DFT results

Q: What does PBE0-D3(BJ)//ωB97X-D3(BJ) give for the gas-phase dissociative ionization e⁻ + MnCp(CO)(NH3) → MnCp(NH3) + CO⁺ + 2 e⁻ (remark: not checked against measurements; a ground state's spin is unsure)?
A: The 0 K thermochemical threshold energy is 14.98 eV.

Q: What does B2GP-PLYP-D3(BJ)//ωB97X-D3(BJ) give for the gas-phase dissociative electron attachment e⁻ + TePhCl → TePh + Cl⁻ (remark: not checked against measurements)?
A: The 0 K thermochemical threshold energy is -0.96 eV.

Q: What does ωB97M-V//ωB97X-D3(BJ) give for the gas-phase dissociative ionization e⁻ + ZrCl(NMe2)2 → ZrCl(NMe2) + NMe2⁺ (rearranged) + 2 e⁻ (remark: not checked against measurements; a ground state's spin is unsure)?
A: The 0 K thermochemical threshold energy is 9.79 eV.

Task: estimate the PBE0-D3(BJ)//ωB97X-D3(BJ) result for the gas-phase dissociative electron attachment e⁻ + VH(NHMe)3 → VH(NHMe)2⁻ + NHMe (remark: not checked against measurements).
Answer: 0 K thermochemical threshold energy 2.35 eV